DFT results

Q: What does r²SCAN+U give for CrNpMoO₆ in P3̄1c?
A: The spontaneous magnetization is 0.77 T.